Calculations on GeTaO4 (Pnna) with r2SCAN yield a volume of 11.7 Å³/atom.
Calculations on Ti7Ge (Pma2) with r2SCAN yield a formation energy of -0.21 eV/atom.
Calculations on MnTaO4 (I41md) with r2SCAN+U yield a net magnetic moment of 0.67 μB/atom.
Calculations on Ni3Cu3Te (Amm2) with r2SCAN (remark: the magnetic order is undecided) yield a largest atomic moment of 0.53 μB, a magnetisation of 0.07 T, a size of the spin polarisation at Fermi level of 31 % and a lead of parallel spins over the best other order of -1 meV per magnetic atom.